The (100) surface of NaCa3Gd4Ti3Ta4NbO28 in P1 was studied in r²SCAN, where its specific surface energy equals 1.29 J/m².

Within r2SCAN+rVV10, a (21-34) slab of NaSbTe2 in R-3m, No. 166 is found to have a specific surface energy of 0.40 J/m².

Within r²SCAN, a (130) slab of ordered W0.5Mo0.5 in Cmmm, No. 65 is found to have a specific surface energy of 3.57 J/m².

Within r²SCAN, the (10-11) surface of BaAs2O6 in P-31m is found to have a specific surface energy of 0.62 J/m².

A (321) slab of A15 IrMo3 was studied in GGA-PBEsol, where its specific surface energy equals 3.19 J/m².

Within r²SCAN, a (112) slab of Au6Y2Ca in I4/mmm, No. 139 is found to have a specific surface energy of 0.95 J/m².

Within r²SCAN, a (011) slab of Rh4La3CaO14 in Pmna, No. 53 is found to have a specific surface energy of 1.06 J/m².

A (001) slab of Cd2Au2Cs in I4/mmm, No. 139 was studied in r2SCAN+rVV10, where its specific surface energy equals 0.52 J/m².

A (201) slab of NdYO4 in Cm, No. 8 was studied in r²SCAN, where its specific surface energy equals 1.03 J/m².

Within r2SCAN+rVV10, a (201) slab of Sn3S4 in C2/m, No. 12 is found to have a specific surface energy of 0.22 J/m².

Within r²SCAN, the (20-1) surface of LiNbO2F2 in P21 is found to have a specific surface energy of 0.64 J/m².

Within r²SCAN, the (100) surface of NiCu3 in Pm-3m (no spin) is found to have a specific surface energy of 1.99 J/m².

Within r²SCAN, a (100) slab of ordered AgIn0.5Ga0.5Te1.5Se0.5 in P1, No. 1 is found to have a specific surface energy of 0.31 J/m².

Within r²SCAN, the (211) surface of K4Tl4Al6Si6O24ClF in P23 (remark: may be polar) is found to have a specific surface energy of 1.20 J/m².

A (221) slab of ordered W0.75Mo0.25 in Pm-3n, No. 223 was studied in r2SCAN+rVV10, where its specific surface energy equals 4.09 J/m².

Within r2SCAN+rVV10, a (11-20) slab of SnAu3CsSi2Te6 in P3, No. 143 (remark: perhaps lowered by a distortion) is found to have a specific surface energy of 0.26 J/m².

Within r2SCAN+rVV10, the (01-1) surface of ReB2S4 in P-1 is found to have a specific surface energy of 0.50 J/m².

Within r²SCAN, a (331) slab of Y6Al2CH in Fm-3m, No. 225 is found to have a specific surface energy of 1.13 J/m².

Within r2SCAN+rVV10, a (010) slab of ordered ReSe0.5S1.5 in P-1, No. 2 is found to have a specific surface energy of 0.79 J/m².

A (001) slab of sulfuryl dichloride (SO2Cl2) in Fdd2, No. 43 was studied in r2SCAN+rVV10 (remark: may be polar), where its specific surface energy equals 0.25 J/m².

A (110) slab of Nb2TaO6 in P42/mnm, No. 136 was studied in r²SCAN, where its specific surface energy equals 1.16 J/m².

Within r²SCAN, a (210) slab of spinel magnesium orthogermanate is found to have a specific surface energy of 1.92 J/m².

Within r2SCAN+rVV10, a (11-20) slab of GaLiGeSi4As2 in R3m, No. 160 is found to have a specific surface energy of 1.31 J/m².

Within r2SCAN+rVV10, a (11-20) slab of SnTiCl6 in R-3, No. 148 is found to have a specific surface energy of 0.23 J/m².